Within rev-vdW-DF2, the band of the umbrella of CH3 bonded to Si (3 modes per cell) at the reacting site before the step O-SiMe3* + SiH2(NEt2)2 → O-SiH2(NEt2)* + SiMe3(NEt2) (earlier: SiMe3(NMe2) binds at O-H and loses NMe2 as HNMe2) on α-cristobalite SiO2(101) with 4.9 single silanols per nm² (1.6 nm² cell) (remark: such values missed their lab check in r2SCAN+rVV10) is found to have a harmonic wavenumber (intensity-weighted mean) of 1243 cm-1.